First-principles data

We ran r2SCAN+rVV10 on Na2MnGeS4 (space group I-4) and found that its CBM effective mass is 2.14 m0.

When InAlO2 (space group Pna21) is calculated with r2SCAN, the CBM effective mass is 0.78 m0.

We ran TPSS on CaPbF6 (space group R-3) and found that its CBM effective mass is 0.65 m0.

When K2NaN9 (space group C2/m) is calculated with rev-vdW-DF2, the CBM effective mass is 1.03 m0.

We ran mTASK on Ag2Al2SeS3 (space group C2) and found that its CBM effective mass is 0.27 m0.

When Ga2IClBr4 (space group P1) is calculated with rev-vdW-DF2, the CBM effective mass is 0.94 m0.

We ran r2SCAN on RbK2CuSe2 (space group I4/mmm) and found that its CBM effective mass is 0.39 m0.

When SrZnOTe (space group P63mc) is calculated with r2SCAN, the CBM effective mass is 0.22 m0.